Formula, Symmetry, Case, Method, Solution enthalpy ΔH_sol of silver [eV], Solution enthalpy ΔH_sol of Ag at the solid solubility limit [eV], ΔV_rel(Ag) [Å3]
Ti3AlC2, P63/mmc, dilute Ag solute, r2SCAN, 0.58, 0.58, 2.3
FeCo7, "Fm-3m, #225", dilute Ag dopant, r2SCAN, 1.59, 1.59, 5.7
Ta4CN, "C2/m, #12", dilute Ag dopant, r2SCAN, 2.25, 2.25, 2.0
HfZr2N3, "P-3m1, #164", dilute Ag dopant, r2SCAN, 1.77, 1.77, 3.4
Hf6N5, "C2/m, #12", dilute Ag dopant, r2SCAN, 2.91, 2.91, 2.8
Zr8N5, "P-4m2, #115", dilute Ag dopant, r2SCAN, 2.04, 2.11, 0.0
HfTi2C3, "Immm, #71", dilute Ag dopant, r2SCAN, 4.07, 4.07, 15.3